Computed values

Formula  Functional  Remark  Substitutional Th energy relative to the most stable Th site there [eV]  Relative energy of the substitutional Th–vacancy pair on Ir sites, referenced to the most stable Th state there [eV]
thorium diffusion in bulk face-centered cubic iridium  r²SCAN  this method missed its lab check  0.00  0.45